When near-interfacial V_O defect with one N atom added, a-HfO2 on a-SiO2 (1.2 Å into the amorphous HfO2 from interface 1) is calculated with TASK (remark: one site in one model; a metastable level in HSE06; includes a wider rearrangement of the stack; an unsure charge correction; the same calculation in HSE06 missed its lab check), the transition level above valence band of amorphous HfO2 (+3/+2) is 0.89 eV.